| Formula | Case | Method | Remark | Zr 3d5/2 BE (vs. E_vac of the adsorbate-free surface, one-point calibration to experiment) [eV] |
|---|---|---|---|---|
| hydroxylated (-111) face of monoclinic-phase ZrO2 bearing 4.5 bridging OH groups per square nanometer | surface Zr atom (bonded to 7 O, and to O of the adsorbate; 1.2 Å below the adsorbate-free surface's top heavy atom) beside intact adsorbed RuCpEt(CO)2, adsorption density 0.75 nm⁻² | HSE06 ΔSCF on r2SCAN+rVV10 geometries | its lab check passed, but had no case like this; its calibration, in a metal, may not carry over; less sure for a transition metal in a compound | 186.67 |